At the optB88-vdW//r²SCAN+rVV10 level, the reaction Hacac → acac* + H* (by O-H scission; Hacac = acetylacetone (enol)) on amorphous Ta₂O₅ surface with an OH density of 4.7 nm⁻² (1.27 nm² cell) (remark: r2SCAN+rVV10 missed its lab check on barriers; one patch of a glass that a learned potential made; the slab has a lower form) shows a transition-state energy relative to the adsorbed state of 0.22 eV and a transition-state energy referenced to the reactants at infinite separation of -1.23 eV.
At the HSE06-D3(BJ)//r²SCAN+rVV10 level, the reaction Si-H* + BCl3 → Si-BCl2* + HCl on H–Si(110) (every top-layer Si singly H-terminated) (1.25 nm² cell) (remark: r2SCAN+rVV10 missed its lab check on barriers) shows a transition-state energy relative to the adsorbed state of 1.91 eV and a transition-state energy referenced to the reactants at infinite separation of 1.54 eV.
At the RPBE//r²SCAN+rVV10 level, the reaction PH3(g) → PH2* + H* (dissociative adsorption; PH2 goes to the Ge atom and H to the Sn atom) at the two atoms of one dimer (bare Ge and bare Sn) on hydrogen-passivated (2×1) reconstruction of the germanium (001) surface, outside the reaction site (2.56 nm² cell) (remark: r2SCAN+rVV10 missed its lab check on barriers) shows a forward reaction barrier from the adsorbed state of 1.01 eV, an apparent barrier referenced to separated reactants of 0.59 eV and an energy barrier of the reverse step of 1.20 eV.
According to r²SCAN+rVV10, the ligand transfer F* + TiCl4 → Cl* + TiFCl3, which hands Cl to a top Ga atom (originally bonded to 3 F and 2 O) on fluorinated β-Ga₂O₃(010) with 11.6×10¹⁴ F/cm² (1.37 nm² cell) (remark: this method missed its lab check on barriers; a higher saddle may lie on the way; a lower path may exist; the saddle may be that of another motion; the surface is metastable, as it has a lower form) has an intrinsic barrier from the adsorbed state of 0.53 eV, an energy of the TS referenced to the separated reactants of -0.97 eV, an activation energy of the reverse reaction, measured from the adsorbed products of 0.95 eV and an overall barrier height with desorption, max(Ej − Ei) for state j after state i of 1.33 eV.
At the HSE06-D3(BJ)//r²SCAN+rVV10 level, the reaction SiH2* → Si* + H2(g) (elimination from an adsorbed fragment; the group's H leaves with one of its own H atoms) bridging neighbouring atoms of two dimers in one row (Ge and Ge) on hydrogen-passivated (2×1) reconstruction of the germanium (001) surface, outside the reaction site (2.56 nm² cell) (remark: not checked against measurements) shows a forward activation energy of 1.99 eV and a reverse reaction barrier relative to the adsorbed product state of 0.76 eV.
According to rev-vdW-DF2 on r²SCAN+rVV10 geometries, the reaction Si-O + H2O → Si-OH + H-O of one molecule with one Si-O bond in borophosphosilicate glass (Si₂₈B₆P₄O₇₅, B:P:Si = 3:2:14) (mean over 3 typical bonds) (remark: barely checked against measurements; the glass is a bond-switching model; probably about 0.2 eV too low, to judge by coupled cluster on molecules; at some sites a higher saddle may lie on the way; at some sites it includes the molecule's move from another atom, where it may react more easily) has a ΔE‡ relative to the molecule's lowest minimum beside the bond of 1.71 eV.
According to r²SCAN+rVV10, the reaction 2 Sb (top layer) → Sb2(g) + a dimer vacancy (desorption of a group V dimer) at the two atoms of one dimer (bare Sb and bare Sb) on clean strained Si(001)-(2×1), ε∥ = +3.0% (2.51 nm² cell) (remark: not checked against measurements; no saddle was found) has a forward activation energy of 5.93 eV.
According to RPBE//r²SCAN+rVV10, the reaction O-H* + RuCpEt(CO)2 → O-Ru(C5H5)(CO)2* + C2H6 (RuCpEt(CO)2 = dicarbonyl(cyclopentadienyl)(ethyl)ruthenium) on TiN(111) capped by 1 ML O in the next-layer N positions, with one in three O bearing H (0.93 nm² cell) (remark: r2SCAN+rVV10 missed its lab check on barriers) has a transition-state energy relative to the adsorbed state of 2.79 eV and a transition-state energy referenced to the reactants at infinite separation of 3.02 eV.
At the r²SCAN+rVV10 level, the etch step (*Si)GeH3 → *SiH + GeH2(g) (GeH2 leaving; once the site has reacted with 2 H2) on Si₀.₅Ge₀.₅(100)-2×1 with one H saturating the dangling bond of each dimer atom (at the Ge that starts bonded to H at 1.53, H at 1.53, H at 1.54 and Si at 2.39 Å, whose 1.53 Å bond breaks, whose 2.39 Å bond breaks, 1.22 nm² cell) (remark: this method missed its lab check on barriers; a lower path may exist; one random arrangement of the alloy; the products lie above the transition state; the saddle covers only part of the step) shows a reaction barrier height of 1.30 eV and an overall barrier height (greatest energy of any state above any preceding one, desorption steps included) of 2.08 eV.
According to HSE06-D3(BJ)//r²SCAN+rVV10, the etch step (*O)3Si(OH) + HF(g) → (*O)3SiF + H2O(g) (HF replacing OH, with a neighbouring group of the surface as the proton's relay) on amorphous SiO₂ surface with an OH density of 4.1 nm⁻² (at a site where one Si atom starts bonded to O at 1.60, O at 1.63, O at 1.64, O at 1.64 Å, 1.45 nm² cell) (remark: r2SCAN+rVV10 missed its lab check on barriers; one patch of a glass that a learned potential made; one site of one small amorphous model; the surface is metastable, as it has a lower form) has an intrinsic barrier from the adsorbed state of 1.54 eV, an energy of the TS referenced to the separated reactants of 1.01 eV and an activation energy of the reverse reaction, measured from the adsorbed products of 1.44 eV.
At the HSE06-D3(BJ)//r²SCAN+rVV10 level, the etch step (*N)2(*NH)Si(OH) + HF(g) + H2O(g) → (*N)2SiF(OH)···*NH2 + H2O(g) (HF adding across the Si-N back bond (to *NH), with H2O as the proton's relay) on β-Si3N4(0001) with 6.0 NH2 and 6.0 NH per nm² (1.50 nm² cell) (remark: r2SCAN+rVV10 missed its lab check on barriers) shows a ΔE‡ relative to the adsorbed reactants of 1.34 eV, a ΔE‡ measured from the separated reactants of 0.11 eV and a ΔE‡_rev (from an intermediate) of 0.71 eV.
According to optB88-vdW//r²SCAN+rVV10, the reaction O-H* + EtI → O-C2H5* + HI (EtI = iodoethane) on amorphous Al₂O₃ surface with an OH density of 7.2 nm⁻² (1.11 nm² cell) (remark: r2SCAN+rVV10 missed its lab check on barriers; one patch of a glass that a learned potential made; other bonds change too; the slab has a lower form) has a transition-state energy relative to the adsorbed state of 0.89 eV, a transition-state energy referenced to the reactants at infinite separation of 0.13 eV and a highest barrier measured from an on-path minimum of 0.92 eV.
According to HSE06-D3(BJ)//r²SCAN+rVV10, the reaction SiH4(g) + Cl* → H* + SiH3Cl(g) (exchange with a surface group; the two bonds swap partners) at a surface Si atom on Si₀.₇₅Ge₀.₂₅(001) 2×1, Cl-covered, strained to Si, −1.0% (2.36 nm² cell) (remark: not checked against measurements; one random arrangement of the alloy) has a forward reaction barrier from the adsorbed state of 1.50 eV, an apparent barrier referenced to separated reactants of 1.33 eV and a reverse reaction barrier relative to the adsorbed product state of 1.35 eV.
At the HSE06-D3(BJ)//r²SCAN+rVV10 level, the reaction N-H* + Hf(MeCp)2Me(OMe) → N-Hf(MeCp)2(OMe)* + CH4 (Hf(MeCp)2Me(OMe) = methoxo(methyl)bis(methylcyclopentadienyl)hafnium) on AlN(0001), with NH2 on three in four of the top Al atoms and NH3 on the rest (1.00 nm² cell) (remark: r2SCAN+rVV10 missed its lab check on barriers; an approximate top, which may be no true saddle; the polar slab has an unscreened field; the saddle may be that of another motion) shows a transition-state energy relative to the adsorbed state of 2.29 eV and a transition-state energy referenced to the reactants at infinite separation of 1.38 eV.
At the HSE06-D3(BJ)//r²SCAN+rVV10 level, the reaction O-H* + MoO2Cl2 → O-MoOCl2(OH)* on OH/4H-SiC(0001) (one OH on every first-layer Si) (0.98 nm² cell) (remark: r2SCAN+rVV10 missed its lab check on barriers; a higher saddle may lie on the way; a lower path may exist; an unconfirmed saddle; on the hexagonally stacked one of this polytype's two terraces) shows a transition-state energy relative to the adsorbed state of 1.66 eV and a transition-state energy referenced to the reactants at infinite separation of 1.15 eV.
At the r²SCAN+rVV10 level, the reaction MoO2Cl2 → MoO2Cl* + Cl* at a full inhibitor layer of butylphosphonic acid (bound by BuPO3H2 → PC4H10O3* + ½ H2; 5.9 per nm²) on bare Mo(110) (1.54 nm² cell) (remark: not checked against measurements; from a constrained structure, not a true saddle; its electronic state is in doubt; the adsorbed precursor is ionized, so this holds only at about one per cell; the inhibitors move aside, over an unknown barrier) shows a transition-state energy relative to the adsorbed state of 5.46 eV.
According to rev-vdW-DF2//r²SCAN+rVV10, the etch step CH3Cl(g) → CH3 (on 3 Re) + Cl (on 3 Re) (CH3Cl breaking its C-Cl bond) on Re (0001) surface, no adsorbates (1.05 nm² cell) (remark: not checked against measurements; its electronic state is in doubt) has an intrinsic barrier from the adsorbed state of 0.46 eV, an energy of the TS referenced to the separated reactants of -0.13 eV, an Eb,rev of 2.53 eV and an overall barrier height, max(Ej − Ei) for state j after state i of 0.46 eV.
According to r²SCAN+rVV10, the reaction [C5H7O2]* + Mo(C6H6)2 → [C5H7O2]Mo(C6H6)* + C6H6 at a full inhibitor layer of acetylacetone (enol) (bound by Hacac → C5H7O2* + ½ H2; 2.7 per nm²) on bare W(110) (1.48 nm² cell) (remark: not checked against measurements; from a constrained structure, not a true saddle) has a transition-state energy relative to the adsorbed state of 2.26 eV.
At the rev-vdW-DF2//r²SCAN+rVV10 level, the etch step *IrCl3 + *Cl → IrCl4(g) (the Ir is an adatom, and takes Cl from the terrace) on Ir(111) with a terrace Cl density of 3.9 per nm² (1.02 nm² cell) (remark: not checked against measurements) shows a barrier height of 0.40 eV and an activation energy of the reverse reaction, measured from the adsorbed products of 0.09 eV.
According to RPBE//r²SCAN+rVV10, the reaction MoO2Cl* → MoO2* + Cl* (further dissociation; following MoO2Cl2 → MoO2Cl* + Cl*; the grafted Mo is bonded to three Cu of the surface) on bare Cu(111) (0.88 nm² cell) (remark: not checked against measurements) has a forward activation energy of 1.26 eV and an energy barrier of the reverse step of 0.24 eV.
According to rev-vdW-DF2//r²SCAN+rVV10, the etch step *Ru + *Cl → RuCl(g) (the Ru is an adatom, and takes Cl from the terrace) on Ru(0001) with a terrace Cl density of 1.0 per nm² (1.01 nm² cell) (remark: not checked against measurements; a structure isn't fully relaxed) has a barrier height of 0.47 eV.
According to rev-vdW-DF2//r²SCAN+rVV10, the reaction O-H* + HfI4 → O-HfI3* + HI on native oxide of molybdenum, modeled as amorphous MoO₃ with 4.1 OH per nm² (1.46 nm² cell) (remark: r2SCAN+rVV10 missed its lab check on barriers; includes a rearrangement of the surface; one patch of a glass that a learned potential made) has a transition-state energy relative to the adsorbed state of 0.61 eV.
At the HSE06-D3(BJ)//r²SCAN+rVV10 level, the reaction AlMe3 → C3H8Al* + H* (by C-H scission; AlMe3 = trimethylaluminium) on Cu₂O(100) surface bearing 5.6 bridging OH groups per nm², representing the native oxide of copper (1.43 nm² cell) (remark: r2SCAN+rVV10 missed its lab check on barriers; a lower path may exist) shows a transition-state energy relative to the adsorbed state of 1.61 eV and a transition-state energy referenced to the reactants at infinite separation of 0.11 eV.
At the rev-vdW-DF2//r²SCAN+rVV10 level, the reaction MoCp2H2 → C10H11Mo* + H* (by C-H scission; MoCp2H2 = bis(cyclopentadienyl)dihydridomolybdenum) on bare Co(0001) (0.84 nm² cell) (remark: r2SCAN+rVV10 missed its lab check on barriers; a higher saddle may lie on the way; crowded by its periodic images; the adsorbed molecule has a nearly broken bond) shows a transition-state energy relative to the adsorbed state of 0.43 eV.
At the rev-vdW-DF2//r²SCAN+rVV10 level, the reaction O-Ti(OiPr)3* + H2O → O-Ti(OH)(OiPr)2* + iPrOH (co-reactant's ligand exchange; following O-H* + Ti(OiPr)4 → O-Ti(OiPr)3* + iPrOH; the grafted Ti is bonded to one O and one OH of the surface) on amorphous InGaZnO₄ surface with an OH density of 6.9 nm⁻² (1.16 nm² cell) (remark: r2SCAN+rVV10 missed its lab check on barriers; one patch of a glass that a learned potential made) shows a forward reaction barrier from the adsorbed state of 0.93 eV, an apparent barrier referenced to separated reactants of -0.04 eV, a reverse reaction barrier relative to the adsorbed product state of 0.42 eV and an overall kinetic barrier for reaction and desorption (largest cumulative climb between any state and a later one) of 1.04 eV.
According to r²SCAN+rVV10, the reaction Hf-O + NH3 → Hf-NH2 + H-O of one molecule with one Hf-O bond in glassy HfO₂ (at one 2.04 Å bond picked as typical, with the attacked Hf bonded to 6 O, and the leaving O to 3 Hf at angles of 103° and 140° to the bond) (remark: barely checked against measurements; a learned potential made the glass; other bonds change too; probably about 0.2 eV too low, to judge by coupled cluster on molecules; the search is unsure in glasses with a metal; includes the molecule's move from another atom, where it may react more easily; the attacked bond doesn't fully break) has a ΔE‡ relative to the molecule's lowest minimum beside the bond of 2.44 eV.